{"compound": "BaZnSnSb₂", "space_group": "Cmc2₁", "method": "r²SCAN+rVV10", "d_NN(Zn–Sb) [angstrom]": 2.76, "d_NN(Sn–Sb) [angstrom]": 2.97, "d_NN(Ba–Sb) [angstrom]": 3.47}
{"compound": "MgPt₈In₂", "space_group": "Immm", "method": "r2SCAN", "d_NN(Mg–Pt) [angstrom]": 2.73, "d_NN(Pt–In) [angstrom]": 2.73, "first-neighbor distance r(Pt–Pt) [angstrom]": 2.77}
{"compound": "TiGeO₃", "space_group": "R3̄", "method": "r²SCAN+U+rVV10", "d_NN(Ti–O) [angstrom]": 1.92, "d_NN(Ge–O) [angstrom]": 1.95}
{"compound": "P₃TeO₉", "space_group": "Cc", "method": "r2SCAN", "d_NN(P–O) [angstrom]": 1.48, "d_NN(Te–O) [angstrom]": 2.07}
{"compound": "Sr₂ScMoO₆", "space_group": "C2/m", "method": "r²SCAN+U", "d_NN(Mo–O) [angstrom]": 1.90, "d_NN(Sc–O) [angstrom]": 2.08, "d_NN(Sr–O) [angstrom]": 2.55}
{"compound": "La5AgAl4", "space_group": "P4/mmm", "method": "r2SCAN", "d_NN(La–Al) [angstrom]": 3.27, "d_NN(La–Ag) [angstrom]": 3.35}
{"compound": "Y₃Ag₃ZrSe₈", "space_group": "R3̄m", "method": "r²SCAN+rVV10", "d_NN(Zr–Se) [angstrom]": 2.73, "d_NN(Y–Se) [angstrom]": 2.85, "d_NN(Ag–Se) [angstrom]": 2.86}
{"compound": "ordered In₀.₇₅Ga₀.₂₅Bi", "space_group": "P4̄3m", "method": "r²SCAN+rVV10", "d_NN(In–Bi) [angstrom]": 2.94, "d_NN(In–Ga) [angstrom]": 3.19}
{"compound": "Cs₃Ce₂ZrS₆", "space_group": "C2/m", "method": "r²SCAN+rVV10", "d_NN(Zr–S) [angstrom]": 2.64, "d_NN(Ce–S) [angstrom]": 2.87, "d_NN(Cs–S) [angstrom]": 3.41}
{"compound": "SbTe", "space_group": "Imm2", "method": "r²SCAN+rVV10", "d_NN(Sb–Te) [angstrom]": 2.91}
{"compound": "Ag₃Zn₄Al₄", "space_group": "P1̄", "method": "r2SCAN", "d_NN(Zn–Al) [angstrom]": 2.66, "first-neighbor distance r(Zn–Zn) [angstrom]": 2.69, "d_NN(Ag–Al) [angstrom]": 2.70, "d_NN(Ag–Zn) [angstrom]": 2.72}
{"compound": "TiMoPd₆", "space_group": "Pmm2", "method": "r2SCAN", "d_NN(Mo–Pd) [angstrom]": 2.70, "first-neighbor distance r(Pd–Pd) [angstrom]": 2.70, "d_NN(Ti–Pd) [angstrom]": 2.72}
{"compound": "B₃N₃H₆Cl₆", "space_group": "Pnma", "method": "r²SCAN+rVV10", "d_NN(N–H) [angstrom]": 1.02, "d_NN(B–N) [angstrom]": 1.56, "d_NN(B–Cl) [angstrom]": 1.84}
{"compound": "Ta₆FeGa", "space_group": "Pm3̄", "method": "r2SCAN", "first-neighbor distance r(Ta–Ta) [angstrom]": 2.52, "d_NN(Ta–Fe) [angstrom]": 2.85, "d_NN(Ta–Ga) [angstrom]": 2.87}
{"compound": "InHfF₆", "space_group": "Fm3̄m", "method": "r2SCAN", "d_NN(Hf–F) [angstrom]": 2.00, "d_NN(In–F) [angstrom]": 2.30}
{"compound": "SrCaZnSn", "space_group": "F-43m", "method": "r2SCAN", "d_NN(Ca–Zn) [angstrom]": 3.36, "d_NN(Sr–Sn) [angstrom]": 3.36}
{"compound": "perovskite CaPbO₃", "method": "r2SCAN", "d_NN(Pb–O) [angstrom]": 2.17, "d_NN(Ca–O) [angstrom]": 2.33}
{"compound": "Dy9Sb5O5", "space_group": "P4/n", "method": "r2SCAN", "d_NN(Dy–O) [angstrom]": 2.18, "d_NN(Dy–Sb) [angstrom]": 3.08}
{"compound": "K3Cr(CN)6", "space_group": "P21/c", "method": "r2SCAN", "d_NN(C–N) [angstrom]": 1.16, "d_NN(Cr–C) [angstrom]": 2.05, "d_NN(K–N) [angstrom]": 2.78}
{"compound": "FrKMnCl₄", "space_group": "P2₁/m", "method": "r²SCAN+U+rVV10", "d_NN(Mn–Cl) [angstrom]": 2.33, "d_NN(K–Cl) [angstrom]": 3.12, "d_NN(Fr–Cl) [angstrom]": 3.43}
{"compound": "CuGeP₂", "space_group": "I4̄2d", "method": "r2SCAN", "d_NN(Cu–P) [angstrom]": 2.25, "d_NN(Ge–P) [angstrom]": 2.34}
{"compound": "Sr8Bi5Cl", "space_group": "I-4", "method": "r²SCAN+rVV10", "d_NN(Sr–Bi) [angstrom]": 3.30, "d_NN(Sr–Cl) [angstrom]": 3.30}
{"compound": "La₈RhIr₄", "space_group": "R3̄m", "method": "r2SCAN", "d_NN(La–Ir) [angstrom]": 2.85, "d_NN(La–Rh) [angstrom]": 2.95}
{"compound": "Ba3Sr2Ca2In4", "space_group": "P-3m1", "method": "r2SCAN", "d_NN(Ca–In) [angstrom]": 3.33, "d_NN(Sr–In) [angstrom]": 3.44, "d_NN(Ba–In) [angstrom]": 3.60, "d_NN(Ba–Ca) [angstrom]": 3.87}
{"compound": "VCrPt₃", "space_group": "C2/c", "method": "r2SCAN", "d_NN(V–Pt) [angstrom]": 2.67, "d_NN(Cr–Pt) [angstrom]": 2.68, "first-neighbor distance r(Pt–Pt) [angstrom]": 2.71}
{"compound": "C₁₁H₁₄N₂O₄", "space_group": "P1̄", "method": "r²SCAN+rVV10", "d_NN(H–O) [angstrom]": 0.99, "d_NN(C–H) [angstrom]": 1.08, "d_NN(O–N) [angstrom]": 1.22, "d_NN(C–N) [angstrom]": 1.28, "d_NN(C–O) [angstrom]": 1.33, "first-neighbor distance r(C–C) [angstrom]": 1.38}
{"compound": "Am5S6", "space_group": "C2/m", "method": "r²SCAN+rVV10", "d_NN(Am–S) [angstrom]": 2.78}
{"compound": "BaMg2IrGe", "space_group": "P4/mmm", "method": "r2SCAN", "d_NN(Ir–Ge) [angstrom]": 2.38, "d_NN(Mg–Ir) [angstrom]": 2.54, "d_NN(Ba–Mg) [angstrom]": 3.49}
{"compound": "KNaZrS₃", "space_group": "C2/c", "method": "r²SCAN+rVV10", "d_NN(Zr–S) [angstrom]": 2.37, "d_NN(Na–S) [angstrom]": 2.68, "d_NN(K–S) [angstrom]": 3.39}
{"compound": "SrIrGaSn", "space_group": "R3m", "method": "r2SCAN", "d_NN(Ir–Ga) [angstrom]": 2.56, "d_NN(Ir–Sn) [angstrom]": 2.75, "d_NN(Sr–Ga) [angstrom]": 3.22}
{"compound": "Hf₅Ru₄Ir", "space_group": "P4/mmm", "method": "r2SCAN", "d_NN(Hf–Ru) [angstrom]": 2.79, "d_NN(Hf–Ir) [angstrom]": 2.81}
{"compound": "Ga₁₃Sn₃", "space_group": "Amm2", "method": "r2SCAN", "first-neighbor distance r(Ga–Ga) [angstrom]": 2.70, "d_NN(Ga–Sn) [angstrom]": 2.90}